Simulation summary

Compound  Space group  Case  Functional  Remark  Result
AlCoMn2  F-43m, No. 216  point defect Si_Co, 1 out of 8  r2SCAN+rVV10  doubtful: the moment doesn't fit the electron count, so bands are partly filled on this k-mesh  cell spin magnetic moment 67.67 Bohr magnetons; largest on-site spin moment 3.830 Bohr magnetons
Au5Mo  Amm2, No. 38  -  HSE06  -  near-Fermi-level density of states (DOS, window half-width ≈ 0.4 eV) 0.377 states/eV per atom; electron spin polarization in an energy window around EF -4.33 %; largest on-site spin moment 1.620 Bohr magnetons
lanthanum scandium oxide  P21/m, No. 11  (001) facet, 12.8 Å thick  HSE06  -  ionisation energy 6.20 eV
VLuO3 perovskite  -  (100) facet, 8.3 Å thick  r2SCAN  -  theoretical band gap 0.56 eV